DFT results

formula; symmetry; theory; result
CsRbSnI₆; F4̄3m, #216; DFT (PBE); compression modulus 8 GPa
Mg₂ZnO₃; P6̄m2, #187; DFT (r2SCAN); mean atomic volume 11.1 A^3/atom